First-principles data

Within PBEsol, Mo4IrRhCo2 (P4/nmm) (SL with (m, n) = (2, 2)) is found to have a calculated band gap of 0.00 eV.

Within PBEsol, ScCoBC (Pmm2) (SL with (m, n) = (2, 2)) is found to have a calculated band gap of 0.00 eV.

Within GW (G0W0 from HSE06), ordered KBr0.5Cl0.5 (P4/mmm) (SL with (m, n) = (3, 3)) is found to have a calculated band gap of 7.60 eV.

Within rMGGAC, PtAuNiGa (P4/nmm) (1 + 1 superlattice) is found to have a calculated band gap of 0.00 eV.

CoNiCuSn (Pm) (SL with (m, n) = (2, 2)) was studied in r²SCAN, where its calculated band gap equals 0.00 eV.

Within HSE06, LaNi (P63/mmc) is found to have a calculated band gap of 0.00 eV. As measured, LaNi (Cmcm) has a band gap of 0 eV (a metal, no gap).

Pt5Ru (Cmmm) was studied in LDA (VWN), where its calculated band gap equals 0.00 eV.

Within PBEsol+D3(BJ), Al2SSe2 (I41md) is found to have a calculated band gap of 2.71 eV.